Calculated properties

Within DFT-r2SCAN, a neutral Ge-site vacancy (site 1 of 8) in Ge$_4$Si$_3$ (No. 160) (in the germanium-rich limit, using a cell of 42 atoms) (remark: doubtful: it includes the strain energy of another functional's geometry) is found to have a formation energy of 3.1 eV. Within DFT-PBEsol, NiCo$_5$FeMn (No. 123) is found to have a magnetic moment of 1.3 μB per atom. Within DFT-r2SCAN, a neutral Nb-site vacancy (site 2 of 3) in ordered Ta$_{0.25}$Nb$_{0.75}$N (No. 8) (24-atom simulation cell) is found to have a mean outward shift of the defect site's first shell of neighbours of 0.134 Å and a largest shift of a host atom of 0.157 Å. Within SevenNet-l3i5+D3(BJ) (machine-learned potential), a neutral S vacancy (site 1 of 6) in CdZn5S6 (P3m1) (36-atom cell, from the pure elements) is found to have a formation energy of 4.2 eV. Within DFT-PBEsol, a (100)-oriented CoFeB$_2$ surface (No. 31) (9.0 Å thin film) is found to have a work function of 5.1 eV. A neutral Ga interstitial in LiGaSSe (P3m1) (36-atom cell) was studied in DFT-PBE, where its largest shift of a host atom equals 2.152 Å. Within DFT-PBE, the (001) surface of MnGe (P213) (7.1 Å film) is found to have a mean distance to the nearest neighbour of 2.453 Å, a distance between the film's outermost nuclei of 5.761 Å and a shortest distance between two atoms of 2.420 Å. Sn$_3$S$_2$Se$_4$ (No. 12) was studied in PBE+D3(BJ), where its volume equals 25 Å³ per atom. Within PET-OMat-S (machine-learned potential), W4CrMoN6 (P1) is found to have a transverse speed of sound in a polycrystal of 3.171 km/s and an elastic Debye temperature of 490.5 K. Within DFT-r2SCAN, PtPd3Ni2Si3 (Amm2) (remark: doubtful: it includes the strain energy of another functional's geometry) is found to have a formation energy of -0.7 eV per atom. a (11$\bar{2}$0)-oriented MoTiN$_2$ surface (No. 187) (7.1 Å thin film) was studied in DFT-PBEsol, where its density of states within about 0.2 eV of the Fermi level equals 0.655 states/eV per atom. Within DFT (LDA), the (010) surface of TaVO5 (P21/m) (9.3 Å film) (remark: doubtful: it includes the strain energy of another functional's geometry) is found to have a surface energy of 0.9 J/m². Within PBE+D3(BJ), a two-dimensional crystal of BiSbTe$_3$ (No. 160) (2-layer) (remark: doubtful) is found to have an ionization energy of 4.9 eV. Within DFT-HSE06, the (11-20) surface of In2GaPAs2 (P3m1) (6.2 Å film) is found to have a calculated band gap of 1.0 eV. Within DFT-PBE, a (11$\bar{2}$0)-oriented Si$_2$CGe surface (No. 156) (3.5 Å thin film) is found to have an electron affinity of 4.2 eV. A neutral Al-on-P antisite (next to 3 Al and 1 In) in ordered In$_{0.2}$Al$_{0.8}$P$_{0.6}$As$_{0.4}$ (No. 160) (40-atom simulation cell) was studied in AM05 (remark: doubtful), where its net spin moment of the cell equals 0.217 μB and its largest spin moment on one atom equals 0.052 μB. a (11$\bar{2}$0)-oriented InAgAu$_3$ surface (No. 156) (4.6 Å thin film) was studied in MACE-MPA-0 (machine-learned potential), where its surface energy equals 0.6 J/m². Ta$_2$F (No. 69) was studied in DFT-PBE, where its density of states within about 0.4 eV of the Fermi level equals 0.666 states/eV per atom. Within rev-vdW-DF2, InGa2AlP2As2 (Pm) is found to have a volume of 24 Å³ per atom. Within DFT-PBEsol, a (110)-oriented ordered Hf$_{0.5}$Ti$_{0.5}$N surface (No. 123) (8.8 Å thin film) is found to have a density of states within about 0.2 eV of the Fermi level of 0.504 states/eV per atom. orthorhombic stannous fluoride was studied in PET-MAD-S 1.6 (machine-learned potential), where its formation energy equals -2.4 eV per atom. When SnF2 (C2/c) is measured, the formation enthalpy is -648.5 kJ/mol (298.15 K). RuSi$_2$ (No. 225) was studied in DFT-PBEsol, where its density of states within about 0.4 eV of the Fermi level equals 0.646 states/eV per atom. AlBN$_2$ (No. 160) was studied in DFT-PBE, where its calculated band gap equals 3.2 eV. A (110) slab of tungsten dioxide (roughly 10 angstroms thick) was studied in DFT-PBEsol, where its density of states within about 0.2 eV of the Fermi level equals 0.353 states/eV per atom.